Simulation summary

With rev-vdW-DF2, we obtain for OH on clean Co(0001) (intact molecule, surface coverage 1.19 nm^-2) a shortest interfacial O-Co bond, adsorbate O to substrate Co of 1.99 angstrom.